First-principles data

We ran DFT (r2SCAN) on Se on O's site in hexagonal La2O3 (space group P-3m1) (on the 1a site with 6 La + 6 O neighbours at a mean 2.94 Å) and found that its closest selenium–lanthanum distance, charge state 0 is 2.90 Å, its magnitude of the Se displacement from its lattice site for defect charge 0 is 0.00 Å, its closest selenium–lanthanum distance, charge state -1 is 2.89 Å and its magnitude of the Se displacement from its lattice site for defect charge -1 is 0.00 Å.